| crystal | symmetry | system | theory | remark | WF [eV] |
|---|---|---|---|---|---|
| D03 Ta3W | Fm-3m | (110) surface, 6.9 Å film | hybrid DFT (HSE06) | - | 4.92 |
| RhIr2Fe | - | (100) surface slab, thickness ≈ 8 Å, indexed as {110} in the underlying tetragonal cell, Ru substituted for the outermost Fe | DFT (r2SCAN) | doubtful | 5.21 |